DFT results

When Ga2HfMoO8 (Cm, #8) is calculated with WC (remark: doubtful), the reciprocal of the direction-averaged inverse hole effective mass is 4.554 m0. When a two-dimensional (2D) nanosheet of SnSSe (C2/m, #12) (1-layer slab) is calculated with PBEsol+D3, the reciprocal of the direction-averaged inverse hole effective mass is 0.492 m0. We ran PBE+D3(BJ) on Sn2SeS3 (P-3m1, #164) and found that its reciprocal of the direction-averaged inverse hole effective mass is 0.765 m0. When KNaTaNbO6 (Pmm2) is calculated with DFT (PBE) (remark: doubtful), the reciprocal of the direction-averaged inverse hole effective mass is 1.670 m0. We ran mBJ on AlInGa2O6 (R3, #146) (remark: doubtful) and found that its reciprocal of the direction-averaged inverse hole effective mass is 1.991 m0. When Ge4STe2Se (Pm) is calculated with rVV10 (remark: doubtful), the reciprocal of the direction-averaged inverse hole effective mass is 0.627 m0. When PbCdTe2 (R3m, #160) is calculated with PBE+D3, the reciprocal of the direction-averaged inverse hole effective mass is 0.390 m0. We ran r2SCAN+D4 on CdMg3Zn2Se6 (P3m1, #156) and found that its reciprocal of the direction-averaged inverse hole effective mass is 0.526 m0 and its mixing enthalpy with respect to P3m1 CdZn5Se6 and P3m1 CdMg5Se6 is 14.09 meV per atom. We ran DFT (PBEsol) on Sc2AlN3 (Cmc21, #36) and found that its reciprocal of the direction-averaged inverse hole effective mass is 0.409 m0, its modulus of rigidity (Hill average) is 70.98 GPa and its Young's modulus (Voigt–Reuss–Hill average) is 186.9 GPa. When Al4In2Ga2Te3Se5 (Pm, #6) is calculated with r2SCAN+D3(BJ), the reciprocal of the direction-averaged inverse hole effective mass is 0.367 m0 and the mixing enthalpy with respect to Pm In6Ga2Te3Se5 and Pm Al6Ga2Te3Se5 is -10.97 meV per atom. When Na3LiS4 (P-6m2, #187) is calculated with DFT-LDA, the reciprocal of the direction-averaged inverse hole effective mass is 0.758 m0. We ran DFT (PBE) on SnSiO4 (P21/c, #14) and found that its reciprocal of the direction-averaged inverse hole effective mass is 1.595 m0.